Simulation summary

Calculations on a Si dangling bond (backed by two O and one Si) with As in place of the Si near the interface of SiO2 on Si(110) (1.4 Å into the amorphous SiO2 from interface 1) with HSE (remark: one site in one model; not checked against measurements) yield a passivation reaction energy (negative if exothermic) exchanging atoms with grey As and Si (Fermi level at mid-gap of Si) of 1.23 eV. With r²SCAN, we obtain for substitutional As at a Si dangling-bond site back-bonded to three N atoms near the SiO₂/Si₃N₄ interface (depth in a-Si₃N₄ = 2.0 Å, relative to interface 1) (remark: one site in one model; not checked against measurements) a passivation reaction energy (negative if exothermic) exchanging atoms with grey As and Si (Fermi level at mid-gap of amorphous Si3N4) of 0.89 eV.